When RuOsB2 [P-6m2] (element: Ru) is calculated with PBEsol, harmonic, the single-axis r.m.s. vibration amplitude of ruthenium at 298 K calculated with the PBEsol functional is 0.043 Å.
When rhombohedral sodium disilicate [R32, no. 155] is calculated with r²SCAN, the calculated bandgap is 4.8 eV.